Computed values

[harmonic transition-state theory on optB88-vdW//rev-vdW-DF2] reaction Ru(C2H5)Cp(CO)2* → Ru(C2H5)Cp(CO)* + CO* on Ru(0001) precovered with 1.9 (Cp) per nm², A = 1.59 nm² (remark: the same calculation in rev-vdW-DF2 missed its lab check on clean surfaces' barriers; may be too fast, as any rise to the separated fragments isn't counted): log10(kf/s⁻¹) at 200 °C = 13.0, log10(kf/s⁻¹) at 300 °C = 13.1, log10(kf/s⁻¹) at 400 °C = 13.1, log10 of the reactive sticking coefficient at 300 °C, neglecting site blocking by the layer = 0.0
[r2SCAN+rVV10] TiN (100), bare, bis(tert-butylimido)bis(dimethylamido)molybdenum adsorbed on a full inhibitor layer of butanethiol (bound by BuSH → C4H9S* + ½ H2; 5.6 per nm²), supercell area of 1.78 nm² (remark: not checked against measurements; the reference layer relaxed to a lower form): molecular adsorption energy (negative if bound) = -0.59 eV
[r2SCAN] amorphous In-Ga-Zn-O (In:Ga:Zn = 3:1:2), O atom (bonded to 3 In and 1 Zn; 3.39 Å from the defect) at an O vacancy holding one H (charge -1; as H on metal; the missing O was bonded to 3 In and 1 Zn; nearest metals In at 1.7 Å, In at 2.1 Å, In at 2.5 Å, In at 2.7 Å and Zn at 3.7 Å) (remark: not checked against measurements; a learned potential made the glass; it may ionize in a larger cell; metals trap two of the electrons, and in HSE06 such forms are almost never as stable as charge +1; without the cell's charged background, about 0.2 eV higher per unit of positive charge; with the core hole its sign may differ): O 1s XPS binding energy shift (initial-state approximation) referenced to the mean of all O sites in the defect-free film = -0.49 eV, defect-induced initial-state shift in the O 1s binding energy of the same atom = 0.15 eV
[r2SCAN] low-density amorphous InGaZnO4 (5.53 g/cm³), O atom (bonded to 2 In and 2 Zn; 3.74 Å from the defect) at interstitial H (charge +1; as a hydroxyl; nearest metals Zn at 2.4 Å, Ga at 2.6 Å, Ga at 2.6 Å, In at 3.1 Å and Zn at 3.2 Å) (remark: such values missed their lab check; a learned potential made the glass; the sign means little, as η is near 1): NQCC C_Q for ¹⁷O = -1.45 MHz, electric field gradient asymmetry parameter = 0.96
[ωB97M-V//PBE0-D3(BJ)] gas-phase reaction Ga(OEt)3 + NH3 → Ga(NH2)(OEt)2 + EtOH (remark: not checked against measurements; the saddle lies below the separated products; the reactants first form a complex; the barrier from the reactants' complex may be much higher): Δ‡H (one step, 298 K, from separated reactants) = -23.8 kJ mol⁻¹, activation Gibbs energy ΔG‡ at 298 K and 1 bar for a single step, with separated reactants as the zero of energy = 21 kJ mol⁻¹, activation Gibbs energy ΔG‡ at 500 K and 1 bar for a single step, with separated reactants as the zero of energy = 52 kJ mol⁻¹, activation Gibbs energy ΔG‡ at 700 K and 1 bar for a single step, with separated reactants as the zero of energy = 82 kJ mol⁻¹
[r2SCAN ΔSCF on r2SCAN+rVV10 geometries] bare W(110) surface, surface W atom (bonded to H and 10 W, and to C of the adsorbate; level with the adsorbate-free surface's top heavy atom; one of 3 alike) beside reacted Pt(MeCp)Me3 (split into C8H13Pt (on W) and CH3 (on W)), adsorbed at an areal density of 0.88/nm² (remark: its lab check passed, but had no case like this; other products may be lower): Fermi-referenced W 4f7/2 XPS binding energy calibrated to a single measured peak = 31.20 eV, W 4f7/2 relative binding energy (substrate line set to zero) = -0.20 eV, W 4f7/2 XPS shift due to initial-state effects, measured from the substrate's own peak = -0.07 eV, final-state (screening) contribution to the W 4f7/2 binding energy shift from the substrate line = -0.13 eV
[rev-vdW-DF2//PBE0-D3(BJ)] gas-phase reaction MoOBr2 → MoBr2 + O (remark: not checked against measurements): enthalpy change for the reaction at 298 K = 722.2 kJ mol⁻¹
[r2SCAN+rVV10] α-cristobalite SiO2(101) surface with 4.9 single silanol groups per nm², band of the bend of OH bonded to Hf and Si (mixed with the bend of OH bonded to Si; motion of the slab's own bonds; the higher in wavenumber of 2 such; 2 modes per cell) at the reacting site before the step Hf-O-H* + ZrCl4 → Hf-O-ZrCl3* + HCl (earlier: HfCl4 binds at O-H and loses Cl as HCl, then H2O replaces the grafted group's Cl with OH, releasing HCl (three times)), simulation cell of 1.6 nm²: portion of the band attributable to the stated motion = 40 %
[PBE0-D3(BJ)//ωB97X-D3(BJ)] gaseous SO(OH)2, name: sulfurous acid (remark: not checked against measurements): AEA (anion consists of loosely bound fragments) = 1.92 eV, vertical detachment energy of the anion (weakly bound fragments) = 2.33 eV
[transition-state theory on optB88-vdW//r2SCAN+rVV10] amorphous HfO2 with 6.7 OH per 100 Å² of surface, reaction C3H9OSi* + H* → C3H10OSi at a full inhibitor layer of (dimethylamino)trimethylsilane (bound by SiMe3(NMe2) + H* → SiC3H9* + C2H7N; 2.5 per nm²), supercell area of 1.19 nm² (remark: r2SCAN+rVV10 missed its lab check on layers' densities and losses; one patch of a glass that a learned potential made): log10 of the net rate per site in s⁻¹ at 150 °C, ignoring competing reactions = -7.4, log10 of the net rate per site in s⁻¹ at 250 °C, ignoring competing reactions = -2.5, log10 of the net rate per site in s⁻¹ at 350 °C, ignoring competing reactions = 0.8, log10 of the net rate per site in s⁻¹ at 450 °C, ignoring competing reactions = 3.1
[ωB97M-V//ωB97X-D3(BJ)] EI fragmentation P(SH)2 + e⁻ → [SH]⁺ + P(SH) + 2e⁻ (gas phase) (remark: not checked against measurements; a ground state's spin is unsure): thermodynamic energy threshold E_thr at 0 K = 13.19 eV
[r2SCAN] amorphous In-Ga-Zn-O (In:Ga:Zn = 5:1:3), O atom (bonded to 3 In and 1 Zn; 2.75 Å from the defect) at an O vacancy holding two H (charge +2; as one H on metal and a hydroxyl; the missing O was bonded to 2 In and 1 Zn; nearest metals In at 2.0 Å, In at 2.1 Å, Zn at 2.3 Å, In at 3.2 Å and Zn at 3.3 Å) (remark: such values missed their lab check; a learned potential made the glass): NQCC C_Q for ¹⁷O = -1.69 MHz, electric field gradient asymmetry parameter = 0.47
[transition-state theory on HSE06-D3(BJ)//r2SCAN+rVV10] otherwise pristine InP(001)-2×4 in the mixed-dimer model, reaction H2(g) + CH3* → H* + CH4(g) (exchange with a surface group; the molecule's H atom bonds to the surface group's C atom, and the rest of the molecule stays on the surface) at a surface In atom, H* on an P next to the site, 2.77 nm² cell (remark: not checked against measurements): log10 r (r in s⁻¹ per free site), from the gas phase at 1 Torr and 400 °C = -9.1, log10 r (r in s⁻¹ per free site), from the gas phase at 1 Torr and 550 °C = -6.7, log10 r (r in s⁻¹ per free site), from the gas phase at 1 Torr and 700 °C = -5.0
[HSE06 (partly with r2SCAN force constants) + T-matrix and Boltzmann transport] wurtzite gallium nitride, Cl dopant on a N site, charge state +2, free-carrier scattering neglected, defect concentration 1 × 10²⁰ cm⁻³, directionally averaged (remark: the same calculation in r2SCAN missed its lab check on dopants that give free carriers; the defect's scattering is probably a little low): relative decrease in lattice thermal conductivity κL at room temperature = 48 %, additional thermal resistivity at room temperature = 3.9 m K/kW
[PBEsol] polar orthorhombic (Pca21) Hf0.25Zr0.75O2 with Ce on 3.12% of the cation sites, stress-free, one quasi-random Zr24Hf7CeO64 cell, uniform polarization reversal with the polar and spacer layers swapping roles (remark: not checked against measurements): energy of the switched state relative to the initial state, with the dopant sites unchanged = -0.9 meV per formula unit, spontaneous polarisation along c, taken as half the switched charge = 53.1 μC/cm²
[CCSD(T)//ωB97X-D3(BJ)] the gas-phase dissociative ionization e⁻ + SiFClBr → SiFBr + Cl⁺ + 2 e⁻ (remark: not checked against measurements): thermodynamic energy threshold E_thr at 0 K = 15.62 eV
[HSE06 + Boltzmann transport with a constant mean free path] Cu2Al3 [#164], DFT-r2SCAN optimised crystal structure (remark: the same calculation in r2SCAN missed its lab check): ordinary Hall coefficient for B ∥ a and ωcτ ≪ 1 at 295 K (RH < 0 for electrons) = 2.80 ×10⁻¹⁰ m³/C, ordinary weak-field Hall coefficient at 295 K with the field along the c axis (negative for electron-like carriers) = 2.07 ×10⁻¹⁰ m³/C, ordinary Hall coefficient R0 in the weak-field limit at 295 K, averaged over directions (negative for electron-like carriers) = 2.55 ×10⁻¹⁰ m³/C
[PBE0-D3(BJ)//ωB97X-D3(BJ)] gas-phase dissociative ionization e⁻ + Si(nBu)F2 → SiF2⁺ + nBu + 2 e⁻ (remark: not checked against measurements): thermodynamic energy threshold E_thr at 0 K = 12.40 eV
[DD-PBE0 on HSE06 geometries] zinc-blende Si0.5Ge0.5, H interstitial paired with a B dopant on a Ge site, an ordered alloy, charge -1, spin 1/2, about C3v symmetry, nucleus: Si with 4 Ge at 2.40 Å, 8.09 Å from the atom with the most spin, mean of 3 alike (remark: this charge is never the stable one; probably depends on the cell's size; the isotropic part lacks core polarization): Si-29 contact hyperfine constant = -18.7 MHz, anisotropic ²⁹Si hyperfine constant b (A∥ = a + 2b) = -0.67 MHz
[scalar-relativistic PBE0] pair of neutral Ne and Pt atoms in vacuum, vs. Ecm, classical scattering on the repulsive part of V(r), lowest state found (remark: not checked against measurements): MTCS at 100 eV = 3.41 Å², MTCS at 300 eV = 2.09 Å², MTCS at 1000 eV = 1.09 Å², MTCS at 3000 eV = 0.540 Å²
[PBEsol] Co [P63/mmc], randomly placed interstitial H atoms, 12.0 per 100 lattice sites, begun with parallel moments: typical dNN(H–H) = 2.49 Å, typical dNN(H→Co) = 1.76 Å, typical dNN(Co–Co) = 2.41 Å
[r2SCAN + Landauer transport] N at the Σ9 (221)[1-10] symmetric tilt boundary in face-centred cubic Rh, interstitial segregant, 2.31 atoms/nm² of boundary (remark: this method missed its lab check on pure metals' clean boundaries; may not be converged): increase in resistance-area product over the clean boundary = 0.066 fΩ m², ASR (area-specific resistance) = 0.470 fΩ m², average electron reflection coefficient = 51.4 %, ballistic Landauer conductance per unit area = 1.095 ×10¹⁵ S/m²
[rev-vdW-DF2] Ni(CH3N(CH3)CH2CHN(CH3)CH3)Cl2 adsorbed on Ni-terminated δ-Ni2Si(100) (axes b < a < c) (remark: some starts fell apart, so it may be short-lived): shortest Ni-Si distance (adsorbate Ni, surface Si) = 2.24 Å, nearest-neighbor distance from adsorbate Ni to surface Ni = 2.65 Å, shortest C-Ni distance (adsorbate C, surface Ni) = 2.00 Å, shortest N-Ni distance (adsorbate N, surface Ni) = 2.03 Å, shortest Cl-Ni distance (adsorbate Cl, surface Ni) = 2.28 Å, internal Ni-N bond length of the adsorbate = 2.18 Å
[scalar-relativistic MP2] an isolated pair of neutral Mg and Sn atoms, lowest electronic state found, classical scattering by the repulsive part of the potential, by centre-of-mass energy (remark: not checked against measurements): MTCS at 100 eV = 3.76 Å²